compound & space group & system & theory & remark & E_f [eV] \\
\hline
Cu2NiSi & I-4m2 & neutral Cu_Ni, 32-atom cell, from the pure elements & r2SCAN+rVV10 & - & 0.52 \\
Zr5P2Se4 & C2/m & neutral Se vacancy (6-fold site), 33-atom cell, from the pure elements & HSE06+D3(BJ) & doubtful: it includes the strain energy of another functional's geometry & 5.27 \\
SnAlNi & F-43m & neutral Sn_Ni, 24-atom cell, from the pure elements & GGA-PBEsol & - & 2.80 \\
InMg7 & Fm-3m & neutral v_Mg (next to 12 Mg), 64-atom cell, Mg-rich & MS-PBEl & doubtful & 1.12 \\
IrAsTe & Pmn21 & neutral v_As, 24-atom cell, from the pure elements & GGA-PBEsol & - & 3.55 \\
C14 Laves phase Cd2Yb & - & neutral v_Cd (12-fold site), 36-atom cell, Yb-rich & N12 & doubtful: it includes the strain energy of another functional's geometry & 0.72 \\
W5Nb2Ta & I4/mmm & neutral v_W (next to 4 Nb, 2 Ta and 2 W), 32-atom cell, from the pure elements & r2SCAN+SOC & doubtful: it includes the strain energy of another functional's geometry & 3.52 \\
RuPtNi2Al4 & P4/mmm & neutral Pt-on-Al antisite, 32-atom cell, from the pure elements & PET-OMat-S (machine-learned potential) & - & 0.90 \\
Sn2Si3 & I-4m2 & neutral Sn-on-Si antisite (site 1 of 3), 30-atom cell, Si-rich & HSE & doubtful: it includes the strain energy of another functional's geometry & -0.40 \\
AlNi6Te2 & Cm & neutral v_Te (8-fold site), 36-atom cell, from the pure elements & GAM & doubtful: it includes the strain energy of another functional's geometry & 1.86 \\
ordered Mg0.5Hg0.5SnTe2 & P2/m & neutral Li_i, 32-atom cell, from the pure elements & GGA-PBEsol & - & -0.75 \\
V2Nb3CN4 & P3m1 & neutral Va_N (site 2 of 4), 40-atom cell, from the pure elements & r²SCAN & - & 3.99 \\
SnCdKCs & Amm2 & neutral v_Cs, 32-atom cell, from the pure elements & r²SCAN & - & 1.24 \\
ordered GeSe0.75Te0.25 & Pm & neutral v_Se (site 1 of 3), 32-atom cell, from the pure elements & DFT-LDA & doubtful: it includes the strain energy of another functional's geometry & 2.46 \\
Cu4CaSi3 & P4/mmm & neutral v_Cu, 32-atom cell, from the pure elements & optB88-vdW & doubtful: it includes the strain energy of another functional's geometry & 1.08 \\
C40 NbGe2 & - & neutral Ge_Nb, 27-atom cell, Ge-rich & DFT-LDA & doubtful: it includes the strain energy of another functional's geometry & 2.05 \\
Cd2P2O7 & P-1 & neutral v_P (site 1 of 2), 44-atom cell, from the pure elements & N12 & doubtful: it includes the strain energy of another functional's geometry & 11.00 \\
ordered ZnS0.5Se0.5 & Pm & neutral v_S (site 2 of 3), 24-atom cell, from the pure elements & GGA-PBEsol & - & 3.79 \\
Al6CuAg & Fm-3m & neutral Al_Cu, 32-atom cell, from the pure elements & MS-PBEl & doubtful: it includes the strain energy of another functional's geometry & 0.09 \\
Ti5NbC6 & P2/m & neutral v_C (site 2 of 4), 24-atom cell, from the pure elements & TM & doubtful: it includes the strain energy of another functional's geometry & 1.10 \\
La6Sb2AsTe3 & P-1 & neutral As_Sb, 36-atom cell, from the pure elements & DFT-LDA & doubtful: it includes the strain energy of another functional's geometry & -0.38 \\
RbTlClBr & P4/mmm & neutral Cl-on-Br antisite, 32-atom cell, from the pure elements & r2SCAN+rVV10 & - & -0.30 \\
PtSnNbS6 & P3m1 & neutral Sn_i, 36-atom cell, from the pure elements & rVV10 & - & 0.56 \\
Au2AgCsSe2 & C2/m & neutral Se_Ag, 36-atom cell, from the pure elements & HSE & doubtful: it includes the strain energy of another functional's geometry & 1.79 \\
CuYF6 & R-3 & neutral v_F, 32-atom cell, from the pure elements & GGA-PBEsol & - & 1.89 \\
Mo3TaCN3 & P3m1 & neutral v_N (site 1 of 3), 32-atom cell, from the pure elements & MACE-MPA-0 (machine-learned potential) & - & 1.17 \\
Pt4ScMgSi2 & Amm2 & neutral Mg_Si (9-fold site), 24-atom cell, from the pure elements & r2SCAN+SOC & doubtful: it includes the strain energy of another functional's geometry & 0.81 \\
MnYSi & Pnma & neutral v_Y, 24-atom cell, from the pure elements & r²SCAN & - & 3.34 \\
Tl9Pd13 & P-3m1 & neutral Pd_i, 44-atom cell, Tl-rich & GGA-PBEsol & - & 1.28 \\
PtLa4SeS2 & P2/m & neutral v_La (next to 1 Pt, 3 S and 2 Se), 32-atom cell, from the pure elements & MACE-MPA-0 (machine-learned potential) & - & 2.55 \\
ZrTi3N2 & Amm2 & neutral Ti-on-Zr antisite, 24-atom cell, from the pure elements & DFT-LDA & doubtful: it includes the strain energy of another functional's geometry & 0.15 \\
Al4In2PSb5 & P1 & neutral v_Sb (site 1 of 5), 24-atom cell, from the pure elements & MS1 & doubtful: it includes the strain energy of another functional's geometry & 3.28 \\